Simulation summary

The (11-20) surface of ordered Mg0.2Cd0.8S (R3m, #160) (film 6.2 angstroms in thickness) was studied in hybrid DFT (HSE06), where its surface energy σ equals 0.47 J/m2.

Within r²SCAN+SOC, the (101) surface of Ag2Cu3 (I4/mmm) (8.2 Å film) is found to have a vacuum work function of 4.30 eV.

Within BEEF-vdW, LuScH2O2Se2 (Pm, #6) (remark: doubtful: it includes the strain energy of another functional's geometry) is found to have a ΔH_mix relative to LuHOSe (P21/m) and ScHOSe (P21/m) of 6.121 meV atom⁻¹.

Within r²SCAN+SOC, the (11-20) surface of iridium boride (IrB) (P-6m2, #187) (film 10.6 angstroms in thickness) is found to have a vacuum work function of 5.40 eV.

Within hybrid DFT (HSE06), a substitutional As impurity at the Pd site in orthorhombic PdSi (1/16 substitution) is found to have a density of states N(E) averaged over approximately EF ± 0.4 eV of 0.255 states/eV per atom.

Within DFT (PBEsol), Zr5TaZn4 intermetallic (P4/mmm, #123) is found to have a density of states N(E) averaged over approximately EF ± 0.4 eV of 0.796 states/eV per atom.

The (11-20) surface of nickel cobalt germanide (NiCo2Ge2) (P-6m2, #187) (film 3.9 angstroms in thickness) was studied in DFT (r2SCAN) (remark: not the ground state), where its nearest-neighbor distance averaged over all atoms equals 2.417 Å, its extent of the slab's atomic coordinates along the surface normal equals 2.351 Å and its separation of the closest pair of atoms equals 2.396 Å.

The (110) surface of Ta3Nb4Rh (P4/mmm) (11.5 Å film) was studied in DFT (r2SCAN), where its vacuum work function equals 4.53 eV.

Within r²SCAN+D3(BJ), AgBrCl (Cm, #8) is found to have a density of states N(E) averaged over approximately EF ± 0.2 eV of 0.732 states/eV per atom and an average band velocity magnitude at EF of 3.194 10⁵ m/s.

Within optB88-vdW, the (110) surface of RhPt2Al3 (P4/mmm) (10.3 Å film) (remark: doubtful: it includes the strain energy of another functional's geometry) is found to have a surface energy σ of 1.42 J/m2.

Within SevenNet-0+D3(BJ) (machine-learned potential), a substitutional Sb impurity at the Si site (6-fold site) in BaSi4O9 (P-6c2, #188) (1/8 substitution) is found to have a substitution energy of 4.81 eV.

The (100) surface of La2Ni2Ga intermetallic (P4/mbm, #127) (film 10.8 angstroms in thickness) was studied in mBEEF, where its density of states N(E) averaged over approximately EF ± 0.2 eV equals 0.845 states/eV per atom.